GGA-PBEsol predicts that a neutral interstitial Li atom (Li$_{i}$) in trigonal strontium tin fluoride SrSnF$_{6}$ (P312) (24-atom host supercell, chemical potentials taken from the elemental phases) has a formation energy of -1.34 eV.
rev-vdW-DF2 predicts that a neutral missing Pd atom (v$_{Pd}$) (site 2 of 2) in tetragonal palladium indium antimonide Pd$_{6}$InSb (P4/mmm) (32-atom host supercell, chemical potentials taken from the elemental phases) (remark: doubtful: it includes the strain energy of another functional's geometry) has a formation energy of 1.10 eV.